Simulation summary

CCSD(T)//ωB97X-D3(BJ) predicts that dissociative electron attachment to gas-phase LuOCl yielding O⁻ and LuCl (remark: not checked against measurements) has a thermodynamic energy threshold E_thr at 0 K of 4.05 eV.